Within ωB97M-V//r2SCAN+rVV10, bis(cyclopentadienyl)ruthenium adsorbed on F-terminated amorphous HfO2 (6.7 F nm⁻²) (1.19 nm² cell) (remark: not checked against measurements; one patch of a glass that a learned potential made; the slab has a lower form) is found to have a molecular adsorption energy (negative if bound) of -1.21 eV.